At the GGA-PBEsol level, In6 N1 P5 (No. 25) shows a G_VRH of 33.00 GPa, a VRH Young's modulus of 85.92 GPa, a VRH Poisson's ratio of 0.302, a H_V (empirical estimate) of 4.983 GPa, a longitudinal acoustic velocity (polycrystalline average) of 4.794 km/s and a shear sound speed (polycrystalline) of 2.554 km/s.
At the GGA-PBEsol level, Pb2 Se1 Sn3 Te4 (No. 12) shows a G_VRH of 28.63 GPa, a VRH Young's modulus of 71.44 GPa, an energy of mixing ΔE_mix (reference states: Pb5SeTe4 and Sn5SeTe4, both in space group C2/m) of 3.316 meV per atom, a VRH Poisson's ratio of 0.248, a longitudinal acoustic velocity (polycrystalline average) of 3.422 km/s and a shear sound speed (polycrystalline) of 1.981 km/s.
According to PET-OMat-S (machine-learned potential), GaAl6P4As3 (R3m) has a G_VRH of 43.51 GPa, a VRH Young's modulus of 109.1 GPa, a C11 of 139.6 GPa, a C12 of 45.01 GPa, a C13 of 36.05 GPa and a C33 of 151.0 GPa.
At the MACE-MPA-0 (machine-learned potential) level, Ag3 Nb8 Pd1 (No. 12) shows a G_VRH of 58.63 GPa, a VRH Young's modulus of 156.6 GPa, a highest Gamma-point phonon wavenumber of the calculated cell of 198.3 cm-1, an energy of mixing ΔE_mix (reference states: Nb2Pd and Nb2Ag, both in space group Fmmm) of 7.278 meV per atom, a VRH Poisson's ratio of 0.335 and a longitudinal acoustic velocity (polycrystalline average) of 5.083 km/s.
According to PET-MAD-S 1.6 (machine-learned potential), Hf3 Rh2 Ta1 (No. 123) has a G_VRH of 41.46 GPa, a VRH Young's modulus of 113.6 GPa, a C11 of 183.9 GPa, a C12 of 157.8 GPa, a C13 of 112.3 GPa and a C33 of 183.4 GPa.
At the MACE-MPA-0 (machine-learned potential) level, Ru4Ni2AlIn5 (I4/mmm) shows a G_VRH of 63.28 GPa, a VRH Young's modulus of 165.5 GPa, a C11 of 244.2 GPa, a C12 of 73.03 GPa, a C13 of 114.7 GPa and a C33 of 195.5 GPa.
According to DFT-LDA, rocksalt SrO has a G_VRH of 64.41 GPa, a VRH Young's modulus of 160.3 GPa, a C11 of 210.8 GPa, a C12 of 51.17 GPa and a C44 of 55.79 GPa. Experiment gives it a shear modulus of 59 GPa (cubic, 293 K, polycrystal average from single-crystal data), a Young's modulus of 146.9 GPa (240 K, Hill average of single-crystal elastic constants), a C11 of 160.1 GPa (rock salt, single crystal), a C12 of 43.5 GPa (rock salt, single crystal) and a C44 of 56 GPa (NaCl type, single crystal, 298 K).
According to GGA-PBEsol, YCrF6 (Fm-3m) has a G_VRH of 39.93 GPa, a VRH Young's modulus of 105.1 GPa, a C11 of 250.7 GPa, a C12 of 17.53 GPa, a C44 of 15.60 GPa and a maximum site-projected spin moment of 2.489 Bohr magnetons.
At the SevenNet-0 (machine-learned potential) level, Ge1 Si1 Ta2 Ti2 (No. 99) shows a G_VRH of 44.55 GPa, a VRH Young's modulus of 123.7 GPa, a C11 of 207.5 GPa, a C12 of 183.2 GPa, a C13 of 148.9 GPa and a C33 of 296.5 GPa.
According to MACE-MPA-0+D3(BJ) (machine-learned potential), Au2 Br1 Cs3 (No. 71) has a G_VRH of 4.49 GPa, a VRH Young's modulus of 11.89 GPa, a VRH Poisson's ratio of 0.323, a longitudinal acoustic velocity (polycrystalline average) of 1.804 km/s, a shear sound speed (polycrystalline) of 0.922 km/s and a Debye characteristic temperature from elastic data of 86.02 K.
At the PET-MAD-S 1.6 (machine-learned potential) level, As1 Ca1 Mg2 P1 (No. 164) (2:2 superlattice) shows a G_VRH of 42.44 GPa, a VRH Young's modulus of 100.7 GPa, a C11 of 115.8 GPa, a C12 of 31.50 GPa, a C13 of 24.44 GPa and a C33 of 93.29 GPa.
According to PET-MAD-S 1.6 (machine-learned potential), Be1 F6 Na1 Rb2 (No. 225) has a G_VRH of 20.02 GPa, a VRH Young's modulus of 52.75 GPa, a C11 of 66.45 GPa, a C12 of 38.96 GPa, a C44 of 25.77 GPa and a VRH Poisson's ratio of 0.317.
At the SevenNet-l3i5 (machine-learned potential) level, Ag1 Mn2 Te4 Tl1 (No. 121) shows a G_VRH of 9.53 GPa, a VRH Young's modulus of 26.59 GPa, a VRH Poisson's ratio of 0.395, a longitudinal acoustic velocity (polycrystalline average) of 3.096 km/s, a shear sound speed (polycrystalline) of 1.291 km/s and a Debye characteristic temperature from elastic data of 134.4 K.
According to PET-OMat-S (machine-learned potential), In1 O8 W2 Y1 (No. 164) has a G_VRH of 10.11 GPa, a VRH Young's modulus of 27.06 GPa, a C11 of 64.82 GPa, a C12 of 34.28 GPa, a C13 of 13.93 GPa and a C33 of 28.51 GPa.
According to MACE-MPA-0 (machine-learned potential), MgZnY4O8 (F-43m) has a G_VRH of 60.57 GPa, a VRH Young's modulus of 156.7 GPa, a highest Gamma-point phonon wavenumber of the calculated cell of 540.0 cm-1, an energy of mixing ΔE_mix (reference states: ZnY2O4 and MgY2O4, both in space group Fd-3m) of -1.421 meV per atom, a VRH Poisson's ratio of 0.294 and a longitudinal acoustic velocity (polycrystalline average) of 6.689 km/s.
According to MACE-MPA-0 (machine-learned potential), N5 Ta1 Ti2 W2 (No. 156) has a G_VRH of 147.4 GPa, a VRH Young's modulus of 388.8 GPa, a C11 of 603.6 GPa, a C12 of 241.4 GPa, a C13 of 209.1 GPa and a C33 of 699.7 GPa.
At the PET-OMat-S (machine-learned potential) level, Zn5In2S8 (I-4m2) shows a G_VRH of 26.02 GPa, a VRH Young's modulus of 66.77 GPa, a C11 of 92.45 GPa, a C12 of 20.18 GPa, a C13 of 40.81 GPa and a C33 of 73.65 GPa.
According to rVV10, As4 Se3 (No. 166) has a G_VRH of 26.66 GPa, a VRH Young's modulus of 66.73 GPa, a C11 of 108.4 GPa, a C12 of 30.36 GPa, a C13 of 30.02 GPa and a C33 of 44.17 GPa.
According to GGA-PBEsol, Ca1 H1 Mg1 Sb1 (No. 129) has a G_VRH of 28.68 GPa, a VRH Young's modulus of 70.27 GPa, a C11 of 92.25 GPa, a C12 of 18.21 GPa, a C13 of 25.01 GPa and a C33 of 65.39 GPa.
According to MACE-MPA-0 (machine-learned potential), Al1 Mg1 Pt6 (No. 123) has a G_VRH of 73.39 GPa, a VRH Young's modulus of 195.6 GPa, a C11 of 250.3 GPa, a C12 of 166.9 GPa, a C13 of 165.1 GPa and a C33 of 258.8 GPa.
At the PET-OMAD-S+D3(BJ) (machine-learned potential) level, Ga4S4TeSe (Imm2) shows a G_VRH of 21.54 GPa, a VRH Young's modulus of 52.46 GPa, a highest Gamma-point phonon wavenumber of the calculated cell of 394.9 cm-1, an energy of mixing ΔE_mix (reference states: Ga2S2Te and Ga2S2Se, both in space group I41md) of 1.309 meV per atom, a VRH Poisson's ratio of 0.218 and a longitudinal acoustic velocity (polycrystalline average) of 3.695 km/s.
At the MACE-MPA-0 (machine-learned potential) level, V10AgAu (C2/m) shows a G_VRH of 52.91 GPa, a VRH Young's modulus of 142.4 GPa, a VRH Poisson's ratio of 0.346, a longitudinal acoustic velocity (polycrystalline average) of 5.300 km/s, a shear sound speed (polycrystalline) of 2.575 km/s and a Debye characteristic temperature from elastic data of 356.4 K.
At the GGA-PBEsol level, Ba1 Nb4 O12 Sr1 (No. 10) shows a G_VRH of 55.26 GPa, a VRH Young's modulus of 144.4 GPa, a highest Gamma-point phonon wavenumber of the calculated cell of 830.2 cm-1, a VRH Poisson's ratio of 0.306, a longitudinal acoustic velocity (polycrystalline average) of 6.043 km/s and a shear sound speed (polycrystalline) of 3.194 km/s.
According to GGA-PBEsol, BaNbSbO6 (Cm) has a G_VRH of 37.66 GPa, a VRH Young's modulus of 98.08 GPa, a highest Gamma-point phonon wavenumber of the calculated cell of 822.4 cm-1, an energy of mixing ΔE_mix (reference states: BaNb2O6 and BaSb2O6, both in space group C2/m) of 21.94 meV per atom, a VRH Poisson's ratio of 0.302 and a longitudinal acoustic velocity (polycrystalline average) of 5.035 km/s.